At the DD-PBE0 on HSE06 geometries level, Sc on Mg's site in MgO (Fm-3m) (charge 0, spin 1/2, about D4h symmetry, nucleus: Mg with 6 O at 2.10 to 2.11 Å, 2.98 Å from the atom with the most spin, mean of 4 alike) (remark: the isotropic part lacks core polarization) shows an A_iso(²⁵Mg) of 0.80 MHz and an anisotropic ²⁵Mg hyperfine coupling constant b (A∥ = a + 2b) of -0.23 MHz.